Simulation summary

CoNbSi (space group P4/nmm) was studied in DFT-HSE06, where its mean density of states in a window of roughly ±0.2 eV centred on E$_F$ equals 0.327 states/eV per atom, its polycrystalline shear modulus in the Voigt-Reuss-Hill approximation equals 139.7 GPa, its E$_{Hill}$ equals 350.2 GPa, its stiffness matrix element C11 equals 391.8 GPa, its stiffness matrix element C12 equals 161.9 GPa and its stiffness matrix element C13 equals 146.2 GPa.